Simulation summary

Task: estimate the HSE06 on r²SCAN+rVV10 geometries result for polar orthorhombic (Pca21) ZrO2 with Ba on 9.38% of the cation sites and compensating vacancies on 4.69% of the O sites (stress-free, one quasi-random Zr29Ba3O61 cell, uniform polarization reversal with oxygen crossing the cation planes, through Pbcm) (remark: the polar phase is strongly distorted; includes an atom's hop to another site).
Answer: calculated electronic band gap (at the transition state) 5.02 eV

Task: estimate the HSE06 on r²SCAN+rVV10 geometries result for Pca2_1 Hf0.5Zr0.5O2:(Al,Y) with 6.25% Al and 6.25% Y on the cation sublattice and 3.12% charge-compensating V_O on the O sublattice (stress-free, one Hf14Zr14Al2Y2O62 SQS, most favourable unconstrained ferroelectric reversal path identified in a cell of 32 f.u.).
Answer: calculated electronic band gap (at the transition state) 5.47 eV

Q: What does DD-PBE0 on r²SCAN+rVV10 geometries give for a rutile TiO2/SiO2 (001) superlattice (1 and 1 cation planes in turn, stress-free, space group Cmmm) (remark: not checked against measurements)?
A: The calculated electronic band gap is 2.73 eV.

Q: What does HSE06 on r²SCAN+rVV10 geometries give for t-phase (P42/nmc) ZrO2 with Gd and Ti dopants on 6.25% and 3.12% of the cation sites and compensating vacancies on 1.56% of the O sublattice (zero external stress, random alloy modelled by one Zr29Gd2TiO63 SQS) (remark: not checked against measurements; 4f levels left out)?
A: The calculated electronic band gap (counting any defect levels) is 5.32 eV.

Task: estimate the DFT-PBEsol result for monoclinic Hf0.5Zr0.5O2 (P21/c) (Hf16Zr16O64 SQS supercell, one configuration, matched to the polar phase's (111) plane at -1% biaxial strain, own lowest-energy orientation) (remark: not checked against measurements; the monoclinic phase is strongly distorted).
Answer: calculated electronic band gap 4.25 eV

Q: What does HSE06 on r²SCAN+rVV10 geometries give for SrGeO3 ilmenite (SG R-3, σij = 0) (remark: not checked against measurements; the ilmenite-type cell's phonons weren't tested)?
A: The calculated electronic band gap is 5.38 eV.

Q: What does HSE06 on r²SCAN+rVV10 geometries give for SrSnO3 in its defect-pyrochlore form (stress-free, space group Fd-3m) (remark: not checked against measurements; the defect-pyrochlore cell's phonons weren't tested)?
A: The calculated electronic band gap is 1.23 eV.

Q: What does r²SCAN+rVV10 give for the tetragonal (P42/nmc) phase of ZrO2 doped with Y on 12.5% of cation sites, with 3.12% of the O sites vacant for charge compensation (Zr28Y4O62 SQS supercell, one configuration, matched to the polar phase's (001) plane at +2% biaxial strain, own lowest-energy orientation) (remark: not checked against measurements; the tetragonal cell is distorted, and is tetragonal only on average)?
A: The calculated electronic band gap (counting any defect levels) is 4.23 eV.

Q: What does HSE06 on r²SCAN+rVV10 geometries give for ZrO2:Sc (Pca2₁, 6.25% cation-site substitution, 1.56% of O sites vacant for charge balance) (Zr30Sc2O63 SQS supercell, one configuration, matched to the polar phase's (001) plane at -2% biaxial strain, own lowest-energy orientation) (remark: not checked against measurements)?
A: The calculated electronic band gap (counting any defect levels) is 4.95 eV.

Task: estimate the DFT (LDA) result for the 8-formula-unit SrTiO3 perovskite supercell with 4 Y substituted for Sr and 4 Al for Ti (single SQS, zero stress, space group P1) (remark: not checked against measurements).
Answer: calculated electronic band gap 2.61 eV

Task: estimate the HSE06 on r²SCAN+rVV10 geometries result for polar orthorhombic Hf0.5Zr0.5O2 (space group Pca2_1) with 3.12% of the cations replaced by Lu and 3.12% by Ta (stress-free, single Hf15Zr15LuTaO64 special quasirandom structure, collective polarization reversal through the Pbcm intermediate with oxygen crossing the cation planes).
Answer: calculated electronic band gap (at the transition state) 5.34 eV

Q: What does HSE06 on r²SCAN+rVV10 geometries give for P21/c ZrO2 with 6.25% of the cations replaced by Y, charge-balanced by O vacancies at 1.56% site concentration (Zr30Y2O63 SQS supercell, one configuration, matched to the polar phase's (001) plane at -3% biaxial strain, own lowest-energy orientation) (remark: not checked against measurements)?
A: The calculated electronic band gap (counting any defect levels) is 5.13 eV.